Computed values

Within PBEsol, WMo3C4 (Imm2, no. 44) (+1.5% [001]/[010] shear strain) is found to have a mean nearest-neighbour distance of 2.168 Å, a shortest C–X distance (X in the first shell) of 2.162 Å and a longest C–X distance (X = first-shell neighbor) of 2.208 Å.
RuWO5 (I4mm) (on the lattice of SnWO5) was studied in LDA, where its electronic DOS in a window of about ±0.2 eV centered on the Fermi energy equals 0.419 states/eV per atom, its degree of spin polarisation around E_F equals -29.59 % and its maximum spin magnetic moment on a single atom equals 2.013 μ_B.
Within GLLB-SC, HfSiC2 (P6_3mc, no. 186) is found to have a calculated direct band gap of 2.170 eV.
Within PBE, Sn2GeSi7 (Cm) (+1% biaxial strain in the (010) plane) is found to have a longest Si–X distance (X = first-shell neighbor) of 2.639 Å and a lattice strain Δd/d_0 of the (010) planes of -0.455 %.
Within PBE, SnGe13 (Cm) (-3% biaxial strain in the (010) plane, other dimensions held) is found to have a strain-induced change in total energy of 22.27 meV atom⁻¹ and a ⟨σ_∥⟩ (tension positive) of -5.068 GPa.
Within PBEsol, LaBiIn2O6 (P-3m1, no. 164) (ε_biax = -1.6% in the (0001) plane) is found to have an average volume per atom of 15.1 Å^3/atom.
Within PBE, SnPbHf2O6 (Amm2, no. 38) is found to have a conduction-band effective mass of 0.34 mₑ.
Within r2SCAN, MgCuO2 (R-3m) is found to have an electronic DOS in a window of about ±0.2 eV centered on the Fermi energy of 0.818 states/eV per atom, a mean carrier speed at the Fermi energy of 1.261 10⁵ m/s, a degree of spin polarisation around E_F of -100 % and a maximum spin magnetic moment on a single atom of 0.633 μ_B.
As measured, CaSe (Fm-3m) has a band gap of 3.85 eV (NaCl type, single crystal, 2 K, indirect, X conduction band to Gamma valence band). Within GW (G₀W₀@PBE), calcium selenide (CaSe) (Fm-3m, no. 225) is found to have a calculated band gap of 3.52 eV.
Co2HfSi2 (I4/mmm, no. 139) (ε_biax = +2.4% in the (001) plane) was studied in LDA (VWN), where its calculated band gap equals 0.00 eV.
Pb3ZrTi2O9 (P-3m1, no. 164) was studied in SevenNet-l3i5 (machine-learned potential), where its incompressibility equals 112 GPa.
Within PET-OMat-S (machine-learned potential), Al2NP (P3m1, no. 156) (+6.75% [0001]/[1-100] shear strain) (remark: without LO-TO splitting) is found to have a highest phonon wavenumber at q = 0 (without LO–TO splitting) of 624 cm-1.